Simulation summary

Calculations on neutral interstitial H (H_i) in trigonal Cu2 Ge1 S4 Sr1 in P3221, trigonal (24 atoms/cell) with DFT (r2SCAN) yield a M_tot per cell of 0.934 μ_B and a maximum local spin moment of 0.179 μ_B.
Calculations on a Sb-for-Se substitution (Sb_Se) in trigonal Cd5 Mg1 S5 Se1 in P3m1, trigonal (1 out of 4) with rev-vdW-DF2 (remark: doubtful: the moment doesn't fit the electron count, so bands are partly filled on this k-mesh) yield a M_tot per cell of 0.556 μ_B and a maximum local spin moment of 0.130 μ_B.